Simulation summary

Calculations on zirconium titanium telluride (ZrTiTe3) (P21/m, monoclinic) with DFT-HSE06 yield a computed energy band gap of 0.00 eV. Calculations on U2SbN2 (I4/mmm, tetragonal) with DFT-PBEsol yield a D(E) averaged from about 0.2 eV below to about 0.2 eV above EF of 1.602 states/eV per atom, a spin polarization ratio near the Fermi energy of 98.06 % and a highest spin moment of any atom of 1.166 Bohr magnetons. With r2SCAN+rVV10, we obtain for a (100) slab of lithium oxide (LiO3) (Imm2, orthorhombic) (6.8 Å film) a work function φ of 5.15 eV. Calculations on the (010) surface of K2N2Cl (C2/m) (10.5 Å film) with DFT-r2SCAN yield a D(E) averaged from about 0.2 eV below to about 0.2 eV above EF of 0.635 states/eV per atom. Calculations on a neutral Ca-on-Al antisite (next to 10 Al) in CaRhAl11 (P-1) (26-atom cell) with DFT-PBEsol yield a D(E) averaged from about 0.4 eV below to about 0.4 eV above EF of 0.398 states/eV per atom. With DFT-PBEsol, we obtain for the (10-10) intermetallic HfIrIn surface (P-62m, hexagonal) (8.8 Å film) a D(E) averaged from about 0.2 eV below to about 0.2 eV above EF of 0.655 states/eV per atom. With BLYP, we obtain for the (11-20) ordered CdS0.4Se0.6 surface (R3m, rhombohedral) (8.5 Å film) a computed minimum direct energy gap of 1.399 eV. With HISS, we obtain for the (10-11) mu-phase Ta6Ni7 surface (12.3 Å film) a D(E) averaged from about 0.2 eV below to about 0.2 eV above EF of 0.642 states/eV per atom. Calculations on a neutral vacancy on the N sublattice (site 2 of 3) in HfTi5C3N3 (P4mm, tetragonal) (48-atom cell) with optB88-vdW yield a D(E) averaged from about 0.4 eV below to about 0.4 eV above EF of 0.322 states/eV per atom. Calculations on the (010) intermetallic LaYIrGa surface (Amm2, orthorhombic) (8.3 Å film) with DFT-r2SCAN yield a surface energy γ of 0.96 J/m2. Calculations on Co-site Ir in iron cobalt silicide (FeCoSi) (Pnma, orthorhombic) (25% Ir) with rev-vdW-DF2 yield a D(E) averaged from about 0.4 eV below to about 0.4 eV above EF of 1.102 states/eV per atom, a spin polarization ratio near the Fermi energy of -15.16 %, a net spin magnetisation per cell of 2.683 Bohr magnetons and a highest spin moment of any atom of 1.488 Bohr magnetons. With MACE-MPA-0 (machine-learned potential), we obtain for neutral interstitial Pd in SrPd2SiAs (I4mm, tetragonal) (25-atom cell, from the pure elements) a formation energy E_f of 1.27 eV.